Calculated properties

[AM05] rock-salt AgF (Fm3̄m), +1% biaxial strain in the (110) plane: Fermi velocity averaged over the Fermi surface = 2.152 10⁵ m/s, ΔE vs. the undeformed cell = -0.237 meV per atom, mean in-plane normal stress in the tension-positive convention = -0.348 GPa
[r2SCAN+D3(BJ)] orthorhombic Mo₂SSe₃ (Pmn2₁), -2.4% biaxial strain in the (001) plane: lattice parameter along the a axis = 3.190 Å, b-axis length = 5.521 Å, cell length c = 13.01 Å, density = 6.683 g/cc, mean NN distance = 2.447 Å, shortest S nearest-neighbour distance = 2.384 Å